According to GGA-PBEsol, B19 NbPt has a density of 15.03 g cm⁻³, an energy above the convex hull of competing phases of 12 meV atom⁻¹ and an electronic density of states at the Fermi level N(EF) of 0.78 per eV per atom.
According to r²SCAN, tetragonal Nb4FeP (space group P4/mcc) has a density of 8.02 g cm⁻³, an energy above the convex hull of competing phases of 131 meV atom⁻¹, a cohesion energy of 5.99 eV/atom and an electronic density of states at the Fermi level N(EF) of 0.80 per eV per atom.
At the r²SCAN level, triclinic Gd2Mo4O15 (space group P-1) shows a density of 4.88 g cm⁻³, an energy above the convex hull of competing phases of 0 meV atom⁻¹ and a cohesion energy of 6.07 eV/atom.
According to r²SCAN, hexagonal ThHg3 (space group P63/mmc) has a density of 13.92 g cm⁻³, an energy above the convex hull of competing phases of -34 meV atom⁻¹, a cohesion energy of 2.14 eV/atom and an electronic density of states at the Fermi level N(EF) of 0.52 per eV per atom. Measurements on ThHg3 (Ni3Sn type, P63/mmc) find a density of 14.39 g/cm³ (calculated from X-ray lattice parameters).